## quadruple perovskite TmCu3Mn4O12
r²SCAN+U results
first-neighbor distance r(Mn–O): 1.91 Å
first-neighbor distance r(Cu–O): 1.96 Å
first-neighbor distance r(Tm–O): 2.50 Å

## K2Pb2USe6 (space group C2/m)
r²SCAN+rVV10 shifted to the HSE06 gap results
refractive index n for 589 nm light polarised normal to (001): 2.53
a-axis refractive index at 589 nm: 3.35
refractive index n_b at 589 nm: 3.45

## La3Au4In2 (space group C2/m)
r²SCAN results
modulus of rigidity (G): 21.6 GPa
Young's modulus (Y): 59.1 GPa
negative ratio of transverse to axial strain: 0.37
ρ_calc: 10.5 g/cc
bulk modulus B: 71.3 GPa
A^U: 1.5

## Ca2Cu4AsP3 (space group P-4m2)
r²SCAN results
Ca 3d partial density of states at the Fermi level per eV per Ca atom: 0.12
Cu 3d partial density of states at the Fermi level per eV per Cu atom: 0.17
As 4s partial density of states at the Fermi level per eV per As atom: 0.043
As 4p partial density of states at the Fermi level per eV per As atom: 0.42
P 3p partial density of states at the Fermi level per eV per P atom: 0.38

## BaGeSi3O9 (space group P-6c2)
r²SCAN results
absolute value of the nuclear quadrupole coupling constant of germanium: 4.03 MHz
highest Ge NQR frequency: 0.671 MHz
electric field gradient V_zz at Si: 3.02 ×10²¹ V/m²
silicon electric field gradient (EFG) asymmetry parameter: 0.51

## PtAgAu6 (space group P4/mmm)
r²SCAN results
ΔH_f: 0.0 eV/atom

## Eu2AgSi3 (space group Fddd)
r²SCAN results
Eu 5d partial density of states at the Fermi level per eV per Eu atom: 0.25
Eu 4f partial density of states at the Fermi level per eV per Eu atom: 0.99
Ag 4d partial density of states at the Fermi level per eV per Ag atom: 0.026
Si 3p partial density of states at the Fermi level per eV per Si atom: 0.13

## Ni3Pt (space group Pmm2)
r²SCAN results
interband contribution to ε_2 at 3 eV: 12
interband contribution to ε_2 at 5 eV: 5.3

## Na3LaNd2Se6 (space group C2/m)
r²SCAN+rVV10 shifted to the HSE06 gap results
zero-frequency electronic refractive index: 2.38
electronic dielectric constant: 5.67
refractive index at 589 nm: 2.56
double refraction at long wavelengths: 0.132
Δn(589 nm): 0.173
ν_d: 9.6

## TiRhAs (space group P-62m)
r²SCAN results
interband contribution to ε_2 at 0.5 eV: 60
interband contribution to ε_2 at 0.75 eV: 49
interband contribution to ε_2 at 1 eV: 36
interband contribution to ε_2 at 1.25 eV: 32
interband contribution to ε_2 at 1.5 eV: 30
interband contribution to ε_2 at 2 eV: 20

## HgZnTe2 (space group Pna21)
r²SCAN + SOC results
VB spin splitting: 0.00 meV
spin splitting Δ_CB: 0.00 meV
k-linear conduction-band spin-splitting coefficient: 0.49 eV Å

## monoclinic NiCo2Se4 (space group C2/m)
HSE results
calculated energy band gap: 0.0 eV

## K2MgSiTe4 (space group I-42m)
r²SCAN+rVV10 results
electron band mass: 0.40 m_0

## Sr3Ni2Sn3 (space group C2/m), 119Sn nuclear gamma resonance (NGR) spectrum
r²SCAN results
average Mössbauer isomer shift (IS) referenced to CaSnO3 or SnO2: 2.04 mm/s

## ZrTi4Mn (space group C2/m)
r²SCAN results
remark: metallic, and in good metals electrons carry most of the heat
bulk/shear modulus ratio: 2.00
longitudinal wave velocity: 6.13 km/s
shear-wave speed c_s: 3.36 km/s
Debye sound velocity v_D: 3.74 km/s
Debye temperature θ_D: 435 K
minimum lattice thermal conductivity: 1.1 W/(m K)

## FeRhPd (space group I4mm)
r²SCAN results
ħω_p: 5.90 eV
v_F,rms: 5.76 ×10⁵ m/s
ρ_0λ product: 9.23 ×10⁻¹⁶ Ω m²
ħω_p,min: 4.88 eV
largest intraband plasma frequency: 6.35 eV
electrical resistivity times electron mean free path (ρ·λ) for transport along the best axis: 7.60 ×10⁻¹⁶ Ω m²